[an optimally tuned hybrid (PBE-based)] Ca2La2MgO12Ti3 in P1, #1: tuned fraction of short-range exact exchange = 24.8 %, ⟨r²⟩ − ⟨r⟩² of the Wannier function used for tuning = 1.46 Å²
[an optimally tuned hybrid (PBE-based)] BiO(IO3) in Pca21: tuned fraction of short-range exact exchange = 23.6 %, ⟨r²⟩ − ⟨r⟩² of the Wannier function used for tuning = 0.97 Å²
[an optimally tuned hybrid (PBE-based)] LiNbO3-type MgO3Sn: tuned fraction of short-range exact exchange = 27.5 %, ⟨r²⟩ − ⟨r⟩² of the Wannier function used for tuning = 0.90 Å²
[an optimally tuned hybrid (PBE-based)] Cu2Te4W in I-42m, #121: tuned fraction of short-range exact exchange = 20.7 %, ⟨r²⟩ − ⟨r⟩² of the Wannier function used for tuning = 3.81 Å²
[an optimally tuned hybrid (PBE-based)] Be2Se3Zn in Cc, #9: tuned fraction of short-range exact exchange = 37.2 %, ⟨r²⟩ − ⟨r⟩² of the Wannier function used for tuning = 2.51 Å²
[an optimally tuned hybrid (PBE-based)] KO8P2Ta in P21/c, #14: tuned fraction of short-range exact exchange = 29.0 %, ⟨r²⟩ − ⟨r⟩² of the Wannier function used for tuning = 1.10 Å²
[an optimally tuned hybrid (PBE-based)] Ca2CuZn2P3 in P63/mmc: tuned fraction of short-range exact exchange = 21.0 %, ⟨r²⟩ − ⟨r⟩² of the Wannier function used for tuning = 3.51 Å²
[an optimally tuned hybrid (PBE-based)] chalcopyrite AgGaSe2 in I-42d: tuned fraction of short-range exact exchange = 30.8 %, ⟨r²⟩ − ⟨r⟩² of the Wannier function used for tuning = 2.45 Å²
[an optimally tuned hybrid (PBE-based)] As4GeSe7 in P-3m1, #164: tuned fraction of short-range exact exchange = 19.4 %, ⟨r²⟩ − ⟨r⟩² of the Wannier function used for tuning = 5.63 Å²
[an optimally tuned hybrid (PBE-based)] Cd2SSe in I-42d, #122: tuned fraction of short-range exact exchange = 33.8 %, ⟨r²⟩ − ⟨r⟩² of the Wannier function used for tuning = 3.08 Å²
[an optimally tuned hybrid (PBE-based)] Cu2CdSiTe2S2 in C2: tuned fraction of short-range exact exchange = 26.7 %, ⟨r²⟩ − ⟨r⟩² of the Wannier function used for tuning = 0.74 Å²
[an optimally tuned hybrid (PBE-based)] AsCd2P3Si2 in C2, #5: tuned fraction of short-range exact exchange = 22.5 %, ⟨r²⟩ − ⟨r⟩² of the Wannier function used for tuning = 3.23 Å²